Calculated properties

compound; case; method; remark; result
F at the coincidence boundary between Ru (0001) and 3C-SiC (111) terminated by Si; solute at the most stable interstitial site, one per 0.76 nm², 4:3 coincidence cell, 30° rotation, SiC strained by 1.4% and 1.4%; r2SCAN meta-GGA; "not checked against measurements; an idealized interface, with no sites tried inside the SiC"; segregation energy from a substitutional site in bulk Ru (negative if bound) -2.11 eV
Re at the coincidence-site-lattice interface Ru(0001)/bcc Ta(110); one impurity atom per 0.76 nm², near-coincidence match of 6:5 surface cells, in-plane rotation 19.5°, misfit accommodated by straining the tantalum 0.2% and -1.8%; DFT (PBEsol); "not checked against measurements; an idealized interface, with no sites tried inside the Ta"; segregation energy from a substitutional site in bulk Ru (negative if bound) (most stable site) -0.06 eV